Computed values

DFT (r2SCAN) run on Ti₄GeSi₇ in C2, monoclinic, +2.4% shear deformation between [001] and [010] finished: calculated band gap = 0.00 eV
DFT (PBE) run on CsLiTa₂O₆ in Pmm2, orthorhombic finished: volume = 19.5 Å³/atom